We ran HISS on an N vacancy with added 2 F near the interface of pseudomorphic Al0.25Ga0.75N on GaN(0001) (1.0 Å into the Al0.25Ga0.75N from interface 1, the Ga face, (0001), of GaN against Al0.25Ga0.75N) (remark: one site in one model; shallow levels aren't counted) and found that its charge state stable throughout the band gap of GaN is 1 e.